LAK on r²SCAN geometries predicts that an O atom (bonded to 3 In and 1 Ga at 1.82 to 2.38 Å) in non-crystalline In-Ga oxide of metal composition In:Ga = 2:1 (defect-free, melt-quenched sample 2) (remark: such values missed their lab check; a learned potential made the glass; the sign means little, as η is near 1) has a ¹⁷O quadrupolar coupling constant C_Q of 2.76 MHz.